Computed values

1. Ag1 Cu1 Ni4 Sb1 Sn1 (space group I-4m2): PET-OMat-S (machine-learned potential) (remark: doubtful: the cell and its end members may not have kept one structure) energy of mixing from Ni4AgCuSn2 and Ni4AgCuSb2 in the P4/mmm structure -8.101 meV/atom